DFT results

compound  space group  method  result
Au3In  I4/mmm  r2SCAN  imaginary part of the interband dielectric function at 0.5 eV 23; imaginary part of the interband dielectric function at 0.75 eV 8.1; imaginary part of the interband dielectric function at 1 eV 40; imaginary part of the interband dielectric function at 1.25 eV 27; imaginary part of the interband dielectric function at 1.5 eV 20; imaginary part of the interband dielectric function at 2 eV 12
La₂Au₃ZnGa₄  P4̄m2, No. 115  r2SCAN  imaginary part of the interband dielectric function at 0.5 eV 52; imaginary part of the interband dielectric function at 0.75 eV 30; imaginary part of the interband dielectric function at 1 eV 28; imaginary part of the interband dielectric function at 1.25 eV 21; imaginary part of the interband dielectric function at 1.5 eV 20; imaginary part of the interband dielectric function at 2 eV 19
TiNi₉Zn₂  P4/mmm, No. 123  r2SCAN  imaginary part of the interband dielectric function at 0.5 eV 64; imaginary part of the interband dielectric function at 0.75 eV 57; imaginary part of the interband dielectric function at 1 eV 50; imaginary part of the interband dielectric function at 1.25 eV 48; imaginary part of the interband dielectric function at 1.5 eV 59; imaginary part of the interband dielectric function at 2 eV 25
BaCa₂Zn₄  Immm, No. 71  r2SCAN  imaginary part of the interband dielectric function at 0.5 eV 82; imaginary part of the interband dielectric function at 0.75 eV 50; imaginary part of the interband dielectric function at 1 eV 27; imaginary part of the interband dielectric function at 1.25 eV 20; imaginary part of the interband dielectric function at 1.5 eV 15; imaginary part of the interband dielectric function at 2 eV 9.0
SrAuIn4  Cmcm  r2SCAN  imaginary part of the interband dielectric function at 0.5 eV 100; imaginary part of the interband dielectric function at 0.75 eV 68; imaginary part of the interband dielectric function at 1 eV 53; imaginary part of the interband dielectric function at 1.25 eV 44; imaginary part of the interband dielectric function at 1.5 eV 37; imaginary part of the interband dielectric function at 2 eV 21
BaAu₂GaSn  I4̄m2, No. 119  r2SCAN  imaginary part of the interband dielectric function at 3 eV 7.2; imaginary part of the interband dielectric function at 5 eV 5.7
Ba6Au5P  Immm  r2SCAN  imaginary part of the interband dielectric function at 3 eV 4.2; imaginary part of the interband dielectric function at 5 eV 5.6
La₅PdZn₄  P4/mmm, No. 123  r2SCAN  imaginary part of the interband dielectric function at 0.5 eV 62; imaginary part of the interband dielectric function at 0.75 eV 41; imaginary part of the interband dielectric function at 1 eV 37; imaginary part of the interband dielectric function at 1.25 eV 27; imaginary part of the interband dielectric function at 1.5 eV 25; imaginary part of the interband dielectric function at 2 eV 19
La₂CoAgC  P4/mmm, No. 123  r2SCAN  imaginary part of the interband dielectric function at 0.5 eV 71; imaginary part of the interband dielectric function at 0.75 eV 27; imaginary part of the interband dielectric function at 1 eV 20; imaginary part of the interband dielectric function at 1.25 eV 23; imaginary part of the interband dielectric function at 1.5 eV 20; imaginary part of the interband dielectric function at 2 eV 17
LaMn₂Si₂B  P4/mmm, No. 123  r2SCAN  imaginary part of the interband dielectric function at 0.5 eV 31; imaginary part of the interband dielectric function at 0.75 eV 27; imaginary part of the interband dielectric function at 1 eV 25; imaginary part of the interband dielectric function at 1.25 eV 26; imaginary part of the interband dielectric function at 1.5 eV 25; imaginary part of the interband dielectric function at 2 eV 17
Zn₃Cr₃O₈  R3̄m, No. 166  r2SCAN+U  imaginary part of the interband dielectric function at 3 eV 0.32; imaginary part of the interband dielectric function at 5 eV 3.4
ZnAl₈  I4/mmm, No. 139  r2SCAN  imaginary part of the interband dielectric function at 3 eV 7.8; imaginary part of the interband dielectric function at 5 eV 1.4
Y₆Ge₂BiTe₃  C2/m, No. 12  r2SCAN+rVV10  imaginary part of the interband dielectric function at 0.5 eV 0.56; imaginary part of the interband dielectric function at 0.75 eV 0.29; imaginary part of the interband dielectric function at 1 eV 1.0; imaginary part of the interband dielectric function at 1.25 eV 5.1; imaginary part of the interband dielectric function at 1.5 eV 10; imaginary part of the interband dielectric function at 2 eV 11
BaCu₄Se₄  I4/m, No. 87  r2SCAN  imaginary part of the interband dielectric function at 0.5 eV 33; imaginary part of the interband dielectric function at 0.75 eV 11; imaginary part of the interband dielectric function at 1 eV 2.4; imaginary part of the interband dielectric function at 1.25 eV 1.4; imaginary part of the interband dielectric function at 1.5 eV 0.86; imaginary part of the interband dielectric function at 2 eV 1.1
ZrCuZnSn  Pmmm  r2SCAN  imaginary part of the interband dielectric function at 0.5 eV 19; imaginary part of the interband dielectric function at 0.75 eV 20; imaginary part of the interband dielectric function at 1 eV 21; imaginary part of the interband dielectric function at 1.25 eV 18; imaginary part of the interband dielectric function at 1.5 eV 16; imaginary part of the interband dielectric function at 2 eV 16
CaPd₂Pt  R3̄m, No. 166  r2SCAN  imaginary part of the interband dielectric function at 3 eV 9.7; imaginary part of the interband dielectric function at 5 eV 5.1